Calculated properties

Compound, System, Method, Remark, Result
"hydroxylated (101) surface of α-cristobalite SiO2, 4.9 OH nm⁻², all single silanols", "reaction O-HfCl3* + H2O → O-HfCl2(OH)* + HCl (co-reactant's ligand exchange; following O-H* + HfCl4 → O-HfCl3* + HCl; the grafted Hf is bonded to one O and one OH of the surface), surface cell area 1.63 nm²", transition-state theory on HSE06-D3(BJ)//r²SCAN+rVV10, r2SCAN+rVV10 missed its lab check on barriers; the products lie above the transition state, log10 k_ads→TS (k in s⁻¹) at 400 °C 6.7
bare Ru(0001), "inhibitor layer of methanethiol (bound by MeSH → CH3S* + ½ H2), 1.57 nm² cell", RPBE//r²SCAN+rVV10, r2SCAN+rVV10 missed its lab check on layers' densities and losses, "saturated surface coverage, with filling stopped when sites run out or the energy gain per further molecule is more than 1.8 eV below that of the first 6.3 molecules per nm²"